DFT results

In₃Ag₃Mg (R3m, #160)
functional: DFT-r2SCAN
shear modulus: 9 GPa
Young's modulus: 26 GPa

CuIn24As7Te24 (P1)
functional: r2SCAN+rVV10
shear modulus: 16 GPa
Young's modulus: 41 GPa

CsCl-type ZnLa
functional: DFT-r2SCAN
shear modulus: 27 GPa
Young's modulus: 69 GPa

Ti₅SiSb₂ (I4/mcm, #140)
functional: DFT-r2SCAN
shear modulus: 73 GPa
Young's modulus: 184 GPa

Bi₂InAu₃ (Cmcm, #63)
functional: r2SCAN+rVV10
shear modulus: 20 GPa
Young's modulus: 56 GPa

Au₂TiMg (Fm3̄m, #225)
functional: DFT-r2SCAN
shear modulus: 41 GPa
Young's modulus: 111 GPa

Y₂GeS (I4₁/amd, #141)
functional: DFT-r2SCAN
shear modulus: 55 GPa
Young's modulus: 134 GPa

orthorhombic CrDyO₃
functional: r2SCAN+rVV10
shear modulus: 108 GPa
Young's modulus: 278 GPa

Ru₃WSi₂ (P2₁/m, #11)
functional: DFT-r2SCAN
shear modulus: 104 GPa
Young's modulus: 277 GPa

AlRh₆LaGe₃ (P6̄m2, #187)
functional: DFT-r2SCAN
shear modulus: 80 GPa
Young's modulus: 209 GPa

La2InN (P63/mmc)
functional: DFT-r2SCAN
shear modulus: 22 GPa
Young's modulus: 59 GPa

TaCu₃Te₂Se₂ (Cmm2, #35)
functional: r2SCAN+rVV10
shear modulus: 26 GPa
Young's modulus: 64 GPa